DFT results

HfTi$_{4}$N$_{4}$(001) slab [I4/m], 6.3 Å film; HSE06 hybrid DFT; vacuum work function 2.46 eV
SnGeSe$_{4}$ [P2/m], two-dimensional crystal, 1 layer; r2SCAN+D3(BJ); VBM depth below vacuum 6.08 eV
CuGaGe(110) slab [F$\bar{4}$3m], 4.1 Å film; DFT-LDA (remark: doubtful); average DOS within approximately ±0.2 eV of the Fermi level 0.457 states/eV per atom
MnSe [Pmm2], Cr-on-Mn substitution (7-fold site), 1 in 12; SevenNet-0 (machine-learned potential) (remark: doubtful: the cells may differ in a second way, such as a distortion that only some of them made, so their differences needn't come from the stated change); substitutional energy -0.59 eV
TiNbMo$_{2}$(110) slab [Fm$\bar{3}$m], 4.5 Å film; r2SCAN meta-GGA; average DOS within approximately ±0.2 eV of the Fermi level 1.349 states/eV per atom
Ti$_{2}$Nb$_{2}$NiCu$_{3}$ [Pmm2]; r2SCAN meta-GGA; cell volume per atom 14.4 Å³ per atom
CrSb$_{3}$S$_{8}$ [R$\bar{3}$m], two-dimensional crystal, 1 layer; r2SCAN+rVV10; vacuum work function 5.50 eV
LaPd2Al2 [P4/nmm], neutral La-on-Al antisite (4-fold site), 30-atom cell, from the pure elements; r2SCAN+D3(BJ)-ATM (remark: doubtful: it includes the strain energy of another functional's geometry); E$_{f}$ 1.15 eV
LaTaO$_{4}$(110) slab [Cmc2$_{1}$], 7.6 Å film; DFT (PBEsol); VBM depth below vacuum 5.82 eV
CuC4N2H4Cl2, Hg substituting for Cu in a sheet, 1 in 4; r2SCAN+D3(BJ)-ATM; electron affinity χ 4.82 eV
Ca$_{2}$Au$_{3}$InGa$_{4}$ [P$\bar{4}$m2]; PET-OMat-S (machine-learned potential); formation energy per atom -0.51 eV atom⁻¹
GaNbO$_{4}$ [C2/m], Se-on-O substitution (site 1 of 4), 1 in 24; optB88-vdW (remark: doubtful: it includes the strain energy of another functional's geometry); substitutional energy 4.96 eV
TaAu$_{5}$ [P4/mmm]; EAM (force field) (remark: doubtful: it relaxed to a cell whose proportions differ from the given one's by over 8%; without LO-TO splitting); ω$_{max}$(Γ) 123 1/cm
TiPd2In [Fm-3m], (110) surface, 4.5 Å film; r2SCAN meta-GGA; average DOS within approximately ±0.2 eV of the Fermi level 0.982 states/eV per atom
Nb$_{2}$Sn$_{3}$S$_{10}$ [C2/m]; r2SCAN+D3(BJ); mean interlayer distance 5.802 angstrom
NiCuAl$_{4}$(10$\bar{1}$0) slab [P$\bar{3}$m1], 4.9 Å film; MS0; average DOS within approximately ±0.2 eV of the Fermi level 0.450 states/eV per atom